When a surface Hf atom (bonded to 7 O, and to Cl of the adsorbate; 2.0 Å below the adsorbate-free surface's top heavy atom) beside intact adsorbed Si2Cl6 on hydroxylated m-HfO2(-111) with terminal and bridging OH coverages of 2.3 and 2.3 nm⁻² (coverage 0.76 × 10¹⁴ cm⁻²) is calculated with PBEsol ΔSCF on r²SCAN+rVV10 geometries (remark: its lab check passed, but had no case like this; partly dissociated, with a bond stretched by over 18%; its calibration, in a metal, may not carry over; at best metastable, as a reacted form is lower; less sure for a transition metal in a compound), the core-level Hf 4f7/2 binding energy (from the vacuum level of the adsorbate-free surface, calibrated to one measured line) is 21.17 eV.